Calculated properties

Within r²SCAN, Zr substituting for Ta (6-fold site) in Ta3ZnC2 (space group P63/mmc) (1 in 24) is found to have a density of states within about 0.4 eV of the Fermi level of 0.365 states/eV per atom.

Within GGA-PBEsol, YScSe2 (space group #123) is found to have a density of states within about 0.4 eV of the Fermi level of 0.589 states/eV per atom.

A neutral P-on-Pd antisite in LaPd4P2 (space group P42/mnm) (28-atom cell) was studied in optB88-vdW, where its density of states within about 0.4 eV of the Fermi level equals 0.499 states/eV per atom.

Si incorporated on the Al sublattice in Heusler ScPd2Al (space group #225) (1 in 8) was studied in r²SCAN, where its density of states within about 0.4 eV of the Fermi level equals 0.468 states/eV per atom.